When NbB2 (P6/mmm) is measured, the work function is 4.03 eV (extrapolated to 0 K from linear high-temperature dependence). With r²SCAN, we obtain for a (11-22)-oriented AlB2-type niobium diboride surface an E_vac − E_F of 4.3 eV. With r²SCAN, we obtain for a (211)-oriented Fe4Pd5 surface (I4/mmm, no. 139) an E_vac − E_F of 4.4 eV. Calculations on the (110) surface of Mn2Fe3Al4 (I4/mmm) with r²SCAN yield an E_vac − E_F of 4.5 eV. With GGA-PBEsol, we obtain for a (211)-oriented Zr2Ge surface (I4/mcm, no. 140) an E_vac − E_F of 4.1 eV. With r²SCAN, we obtain for a (001)-oriented LiHfAu4 surface (C2/m, no. 12) an E_vac − E_F of 3.3 eV. With GGA-PBEsol, we obtain for a (311)-oriented Sc8C2N3 surface (C2/m, no. 12) an E_vac − E_F of 2.8 eV. Calculations on the (10-10) surface of La3Pd2In3 (P-62m) with r²SCAN yield an E_vac − E_F of 3.4 eV. Calculations on the (211) surface of CaMg4Zn (Pmma) with GGA-PBEsol yield an E_vac − E_F of 3.6 eV. Calculations on a (11-20)-oriented Cs8NaAu6 surface (R-3, no. 148) with GGA-PBEsol yield an E_vac − E_F of 1.9 eV. With r²SCAN+rVV10, we obtain for a (001)-oriented Cs4O surface (I4_1/amd, no. 141) an E_vac − E_F of 1.8 eV. Experimentally, W2C (phase not stated) has a work function of 4.58 eV (thermionic emission). With r²SCAN, we obtain for a (11-21)-oriented tungsten semicarbide surface (P-31m, no. 162) an E_vac − E_F of 4.7 eV. With r²SCAN, we obtain for the (211) surface of Mg3HfIr4 (Im-3m) an E_vac − E_F of 4.2 eV. Calculations on a (11-20)-oriented WCo3 surface (P-6m2, no. 187) with r²SCAN yield an E_vac − E_F of 4.2 eV. With r²SCAN, we obtain for a (111)-oriented Ca2Pt2Ge surface (C2/c, no. 15) an E_vac − E_F of 2.6 eV. With r²SCAN, we obtain for the (001) surface of Sc3As2 (Pnma) an E_vac − E_F of 3.7 eV. With r²SCAN, we obtain for a (111)-oriented CaGeN surface (P4/nmm, no. 129) an E_vac − E_F of 3.1 eV.